Compound & Space group & System & Method & Remark & Result & experiment \\
\hline
Cu2IBr & P-4m2 & - & DFT-PBE & - & mixing energy relative to CuBr and CuI in the F$\bar{4}$3m structure 6.660 meV/atom & - \\
Ni3In2S2 & R-3m & - & MACE-MPA-0 (machine-learned potential) & - & average volume per atom 16.6 Å^3/atom & - \\
spinel Mg$_2$SiO$_4$ & - & - & BLYP & - & CBM effective mass 0.40 m₀ & - \\
galena (PbS) & Fm$\bar{3}$m & - & DFT-PBEsol & - & direction-averaged lattice contribution to the thermal conductivity at 300 K 2.089 W/(m·K); isotropic average of the lattice thermal conductivity tensor at 300 K in the absence of isotopic disorder 2.091 W/(m·K) & thermal conductivity = 2.3 W/(m K) (300 K) \\
Al$_4$Cu & I4/m & - & DFT-PBEsol & - & average volume per atom 15.0 Å^3/atom & - \\
alpha-cristobalite SiO$_2$ & - & - & DFT-PBEsol & - & Debye temperature Θ$_D$ from the average sound velocity 546.0 K & Debye temperature = 475 K (cristobalite, low-temperature limit) \\
MoTaCN & P4/mmm & - & SCAN & - & calculated electronic band gap 0.00 eV & - \\
AlScN$_2$ & R$\bar{3}$m & [0001], [11$\bar{2}$0] shear strain component = +3.38% & DFT-PBEsol & - & G$_{Hill}$ 160.4 GPa; Hill Young's modulus E$_H$ 391.0 GPa; strain energy per atom 4.999 meV/atom; shear stress component 4.872 GPa; isotropic Poisson ratio (VRH) 0.219 & - \\
Al$_5$Nb$_3$ & P4/mmm & - & PET-OMat-S (machine-learned potential) & without LO-TO splitting & ω$_{max}$(Γ) 316 1/cm & - \\
AgNb$_3$ & Cmmm & - & SevenNet-0 (machine-learned potential) & - & formation energy 0.08 eV/atom & - \\
TiZrN$_2$ & R3m & - & DFT-r2SCAN & - & density of states within about 0.2 eV of the Fermi energy 0.384 states/eV per atom; avg. Fermi velocity v$_F$ 4.448 10⁵ m/s & - \\
WC-type NbN & - & - & PET-OMAD-S (machine-learned potential) & - & G$_{Hill}$ 186.9 GPa; Hill Young's modulus E$_H$ 463.3 GPa; elastic stiffness constant C$_{11}$ 514.5 GPa; elastic stiffness constant C$_{12}$ 173.2 GPa; elastic stiffness constant C$_{13}$ 156.4 GPa; elastic stiffness constant C$_{33}$ 679.1 GPa & NbN (hexagonal): Young's modulus = 480 GPa; NbN (phase not stated): shear modulus = 156 GPa (isotropic average) \\